Simulation summary

According to RPBE on rescaled r²SCAN geometries, a freestanding 1.37 nm thick membrane with (111) surface orientation, made of Mo (space group Im-3m) (15-atomic-layer-thick film) (remark: not checked against measurements) has an excess energy over the bulk crystal (0 K) of 0.412 eV/atom and an excess energy per nominal surface area (0 K) of 2.84 J/m². At the ωB97X-D3(BJ) level, gaseous BaBr⁻ (singlet, anion of: barium monobromide) shows a Ba-Br distance of 2.856 Å.